Simulation summary

freestanding (011)-oriented HfO2 thin film 4 cation layers thick, cut from the ferroelectric orthorhombic Pca2_1 phase, polarized along c, with OH⁻ and H⁺ bound to the positive and negative surfaces respectively, each at a coverage of 1 per 37 Å² by r²SCAN+rVV10 (remark: not checked against measurements; the bare film is only metastable; sensitive to the arrangement of H) → Δ(E_vac − E_VBM) relative to the bare film (bulk VBM, mean of the two faces) 0.15 eV
α-cristobalite SiO2(101) with a surface NH2 density of 4.9 nm⁻², etch step (*O)2Si(OH)2 + H2O(g) + H2O(g) → (*O)Si(OH)3 + *OH + H2O(g) (H2O breaking the Si-O back bond, with a second H2O as the proton's relay; once the site has reacted with 1 H2O), simulation box with 1.63 nm² in-plane area by r²SCAN+rVV10 (remark: the surface is metastable, as it has a lower form) → lower limit on the imaginary-mode frequency νi at the saddle point 423 cm-1
amorphous ternary oxide containing indium and zinc in a mole ratio of 1 to 2, Zn atom (bonded to 5 O; 2.69 Å from the defect) at interstitial H (charge -1; as H on metal; nearest metals Zn at 1.7 Å, Zn at 1.7 Å, Zn at 2.6 Å, Zn at 2.7 Å and Zn at 2.9 Å) by DFT (r2SCAN) (remark: such values missed their lab check; a learned potential made the glass; usually not the lowest form at this charge; includes a lasting rearrangement of the glass) → ⁶⁷Zn NMR quadrupolar coupling parameter C_Q -26.4 MHz, EFG tensor asymmetry 0.48
(CH3)2NNH2* → CH3N(CH2)NH2* + H* on Ru(0001) at a TMM precoverage of 2.9 nm⁻², 1.02 nm² cell, tmm: trimethylenemethane by RPBE//rev-vdW-DF2 (remark: the barrier may be too high, as the path starts above the reactants' lowest state; the reactant is unbound in this method, so this means little) → forward activation barrier from the adsorbed reactant 1.45 eV
SiH2Cl2* dissociation into SiHCl2* and H* on Si-terminated CoSi2(111) with 9.0 preadsorbed Cl atoms per nm², slab area 1.12 × 10⁻¹⁴ cm² per cell by harmonic transition-state theory on r²SCAN+rVV10//rev-vdW-DF2 (remark: the same calculation in rev-vdW-DF2 missed its lab check on clean surfaces' barriers; the surface itself rearranges; the layer rearranges into a higher form than its reference, and a lower one may exist; may include a further rebuilding of the surface; a lower path may have been missed) → log₁₀ of the forward rate constant kf (s⁻¹) at 200 °C -15.6, log₁₀ of the forward rate constant kf (s⁻¹) at 300 °C -10.8, log₁₀ of the forward rate constant kf (s⁻¹) at 400 °C -7.5, log10 kb (s⁻¹ per site, unit coverages) at 300 °C -6.2, log10 of the unblocked reaction probability per gas-surface encounter at 300 °C (no blocking by the layer) -24.4
a-Si3N4 terminated by F (4.3 nm⁻²) and NH (4.3 nm⁻²), Zr atom (bonded to 4 Cl, and to N of the surface) of intact adsorbed ZrCl4, at a coverage of 0.86/nm² by r²SCAN ΔSCF on r²SCAN+rVV10 geometries (remark: not checked against measurements; one small patch, and a learned potential made the glass; the surface is metastable, as it has a lower form; less sure for a transition metal in a compound) → ΔEB(Zr 3d5/2) relative to Zr bound to 4 Cl in ZrCl4(g) -1.91 eV, initial-state Zr 3d5/2 chemical shift referenced to Zr bonded to 4 Cl atoms in the free ZrCl4 molecule -0.84 eV, Zr 3d5/2 BE shift due to final-state effects, referenced to Zr with 4 bonded Cl neighbors in ZrCl4 vapor -1.07 eV
KNbO3 perovskite, epitaxial (110) film, in-plane biaxial strain of -2%, orthorhombic Amm2, pseudocubic a ≤ b by r²SCAN+rVV10 (remark: not checked against measurements) → average Nb polar off-centering along a 0.127 Å, mean polar displacement Δ_Nb along b 0.127 Å, average polar displacement of Nb along c 0.000 Å
Sr/Ti co-doped rocksalt AlN with 8.33% Sr and 8.33% Ti on the cation sites, zero pressure, one Al40Sr4Ti4N48 SQS by r²SCAN+rVV10 → effective coordination number of aluminum 5.5, mean bond distance of Al to its bonded neighbours 2.036 Å, effective coordination number of titanium 5.4, mean bond distance of Ti to its bonded neighbours 2.049 Å, effective coordination number of strontium 6.0, mean bond distance of Sr to its bonded neighbours 2.340 Å
aqueous cleavage of the Si-O bond of Si-OH at a bridgehead of the cage Si(OSiH2O)3SiH (a cluster model of SiO2) by water (helped by H3PO4), associative pathway, 3 additional explicit waters, etchant concentration 1 mol/L by LC-ωPBE-D3(BJ)/SMD//B3LYP-D4 (remark: this method missed its lab check) → ΔG of the reactant complex vs. separated reactants (25 °C) 14.7 kJ/mol, first transition-state free energy referenced to the reactants at infinite separation (silicon–oxygen bond formation, 25 °C) 69.9 kJ/mol, Gibbs free energy change for forming the intermediate adduct from the separated reactants at 25 °C 58.6 kJ/mol, G(TS2) − ΣG(isolated reactants) for Si–O bond breaking with 2 H transfers at 25 °C 72.9 kJ/mol, ΔGPC relative to isolated reactants (T = 25 °C) 27.0 kJ/mol
amorphous In-Ga-Zn oxide (In:Ga:Zn = 1:2:1), O atom (bonded to 2 In and 2 Zn; 2.86 Å from the defect) at an O vacancy (charge 0; the missing O was bonded to 1 In and 2 Ga; nearest metals Ga at 1.5 Å, Ga at 1.6 Å, In at 2.3 Å, Zn at 2.9 Å and Zn at 2.9 Å) by DFT (r2SCAN) (remark: such values missed their lab check; a learned potential made the glass; the sign means little, as η is near 1) → ¹⁷O quadrupolar coupling constant C_Q -2.09 MHz, EFG tensor asymmetry 0.93
Mo(PF3)6 adsorbed on Si-terminated tetragonal MoSi2(112) precovered with 3.6 I per nm², 1.65 nm² cell by RPBE//rev-vdW-DF2 (remark: the same calculation in rev-vdW-DF2 missed its lab check on clean surfaces) → adsorption energy E_ads (negative = bound) 0.36 eV, change in adsorption energy relative to the clean surface (positive = weaker binding) 0.02 eV
hydroxylated ZnO (wurtzite) (0001), 5.6 bridging OH/nm^2, reaction O-ZnEt* + O → O-ZnO* + Et (ligand's substitution by a radical; following O-H* + ZnEt2 → O-ZnEt* + C2H6; the grafted Zn is bonded to one O and one OH of the surface), slab model with a 1.08 nm² lateral cell by HSE06-D3(BJ)//r²SCAN+rVV10 (remark: not checked against measurements; charge probably enters the slab's conduction band, so it's sensitive to the k-mesh and method; its electronic state is in doubt; no saddle was found; other bonds change too; the polar slab has an unscreened field; the surface has already gained unpaired spins) → activation barrier from the adsorbed state -0.03 eV, overall energy barrier including desorption (largest rise from any state to a later one) 0.00 eV
hexagonal La2O3 (P-3m1), vacancy of La next to interstitial H, charge -2, C1 but nearly Cs symmetry, local vibrational mode: the 3rd highest of 3, a bend or wag of H across its bond to O by PBEsol at r²SCAN's lattice (remark: its lab check passed, but had no case like this; may lie within the host's longitudinal optical band) → harmonic wavenumber 533 cm-1
HfZrO4 (Pc), Rh on Hf's site, net spin 1 μB at charge -4 and 0 μB at charge -5, in a metastable form at charge -4 by DD-r²SCAN (remark: it has rearranged away from the named sites; one charge is never the lowest (negative U); such values missed their lab check) → vertical photoionization energy for electron emission from charge state -5 2.47 eV
breaking of the Mo-O bond in a cluster model of MoO3, MoO2(OH)-OMoO2OH, on reaction with HF in the aqueous phase, pathway with the entering group first bound to the metal, at 1 M etchant with 2 more explicit waters by LC-ωPBE-D3(BJ)/SMD//B3LYP-D4 (remark: this method missed its lab check; includes the metal's uptake of water; the metal may hold too few waters; forms with a further bridge, which can be much lower, were left out) → ΔG of the reactant complex vs. separated reactants (25 °C) 10.4 kJ/mol, Gibbs free energy of the first transition state (Mo-F bond formation and H transfer) relative to the separated reactants at 25 °C 31.8 kJ/mol, free energy at 25 °C of the intermediate with the bond unbroken and a new non-aqua ligand on the metal centre, relative to the isolated reactants -19.9 kJ/mol, Gibbs free energy of TS2 (Mo–O bond cleavage with H transfer) relative to the separated reactants at 25 °C 26.3 kJ/mol, ΔGPC relative to isolated reactants (T = 25 °C) 8.8 kJ/mol
alpha-Al2O3 (R-3c), interstitial cobalt, charge +2, spin 3/2, about Ci symmetry, nucleus: Al with 6 O at 1.81 to 2.08 Å, 2.84 Å from the atom with the most spin, mean of 2 alike by DD-PBE0 on HSE06 geometries → ²⁷Al quadrupolar coupling constant -2.68 MHz, integrated spin magnetization in the atom's Voronoi volume -0.001 electrons